Computed values

crystal	space group	system	theory	calculated E_gap [eV]
Zn3CdS3Te	Cm, monoclinic	+3% uniaxial strain along [100]	LDA	0.00
InAuZr	F-43m, cubic	-	HSE06	0.69
Ag5Ca	P6/mmm, hexagonal	-	MS-B86bl	0.00
AlSc3C	P6_3/mmc, hexagonal	-	HSE06	0.00